| Formula | Space group | Theory | Calculated E$_{g}$^dir [eV] | Bandgap calculated with spin–orbit coupling (SOC) [eV] |
|---|---|---|---|---|
| Bi$_{2}$O$_{3}$(SeO$_{4}$) | P2$_{1}$/c | DFT-HSE06 | 1.99 | 1.99 |
| Ca3CdSe4 | Pm-3m | DFT-HSE06 | 0.62 | 0.41 |